Crystal; Space group; Case; Theory; Remark; Result; experiment
BaEu3H4Cl4; I4mm; -; PBEsol+SOC; -; net magnetic moment 1.7 μB/atom; -
MgBeSi2AsP3; P1; -; PET-OMAD-S (machine-learned potential); -; volume 19 Å³/atom; -
(100) ordered Ge0.5Si0.5C surface; Ama2; 13.2 Å film; DFT (LDA); doubtful: it includes the strain energy of another functional's geometry; surface energy 0.1 J/m2; -
Ti2W2CrMoCo10; Imm2; -; DFT-PBEsol; -; volume 12 Å³/atom; -
AuAg3; I4/mmm; neutral Ag vacancy (site 1 of 2), 32-atom cell; mBEEF; -; density of states within about 0.4 eV of the Fermi level 0.261 states/eV per atom; -
NiAs-type titanium monosulfide; -; gold replacing titanium (Au_Ti), 1 in 18; rev-vdW-DF2; doubtful: it includes the strain energy of another functional's geometry; substitution energy 4.2 eV; -
Y2GeCl2; -; sheet; DFT (LDA); -; electron affinity 4.6 eV; -
V3Ru5; Pbam; -; DFT (r2SCAN); -; computed band gap 0.0 eV; -
Ga2AlAsTe3; Cm; -; DFT (r2SCAN); -; "lattice constant a 13.76 Å; lattice constant b 4.127 Å; lattice constant c 7.215 Å; density 5.119 g/cm³; mean distance to the nearest neighbour 2.542 Å; β of the conventional cell 98.88 °"; -
(10-10) Sc4Ni2ZnGa surface; R-3m; 3.9 Å film; PET-OMat-S (machine-learned potential); -; surface energy 1.3 J/m2; -
Tl2NiBr4; P4/mmm; -; DFT-PBEsol; doubtful: the gap is so narrow that the bands may be inverted; hole mass (harmonic mean over directions) 5.806 m_e; -
SnS (tin monosulfide); P4/nmm; (001) surface, 5.7 Å film; DFT (LDA); -; ionization energy 4.6 eV; SnS (Pnma): ionisation energy = 4.71 eV (single crystal, 300 K, XPS)
BaCa2Mg; P4mm; (110) surface, 8.7 Å film; r2SCAN+SOC; -; work function 2.6 eV; -
VNi2Si3; P-4m2; -; DFT-PBEsol; -; "shear modulus (Hill average) 70.87 GPa; Young's modulus (Hill average) 186.9 GPa; elastic constant C11 289.8 GPa; elastic constant C12 70.53 GPa; elastic constant C13 140.5 GPa; elastic constant C33 269.1 GPa"; -
Ga6NP5; P3m1; neutral vacant gallium site (Va_Ga) (site 3 of 6), 48-atom cell; DFT (LDA); doubtful: the moment doesn't fit the electron count, so bands are partly filled on this k-mesh; "net spin moment of the cell 0.859 μB; largest spin moment on one atom 0.377 μB"; -
SnTe2 (tin ditelluride); P6_3mc; iodine replacing tellurium (I_Te) (site 1 of 2), 1 in 16; r2SCAN-L; -; density of states within about 0.4 eV of the Fermi level 0.392 states/eV per atom; -
Au5Ag4In3; Cm; neutral antisite gold on the silver sublattice (Au_Ag) (next to 3 Ag, 6 Au and 3 In), 36-atom cell; DFT (r2SCAN); -; "mean outward shift of the defect site's first shell of neighbours 0.006 Å; largest shift of a host atom 0.075 Å"; -
(100) PdGaAl surface; I4mm; 6.7 Å film; DFT (r2SCAN); -; work function 4.7 eV; -
Sr4Sn2Bi5; P-1; neutral Sn vacancy, 33-atom cell, from the pure elements; hybrid DFT (HSE06); doubtful: it includes the strain energy of another functional's geometry; formation energy 0.4 eV; -
La2SnO5; Pbam; (100) surface, 9.8 Å film; hybrid DFT (HSE06); -; computed band gap 3.7 eV; -
BaSbAsO6; P312; (11-20) surface, 7.7 Å film; DFT (r2SCAN); -; surface energy 1.0 J/m2; -
Bi4Si3O12; I-43d; Be substituting for Si, 1 in 6; hybrid DFT (HSE06); doubtful: it includes the strain energy of another functional's geometry; substitution energy 6.9 eV; -
Ti5Nb3C4; Cm; neutral C vacancy (site 1 of 3), 24-atom cell, from the pure elements; WC; doubtful: it includes the strain energy of another functional's geometry; formation energy 2.8 eV; -
Zr6IrSb2; P31m; neutral zirconium self-interstitial (Zr_i), 27-atom cell, from the pure elements; DFT (r2SCAN); -; formation energy 5.0 eV; -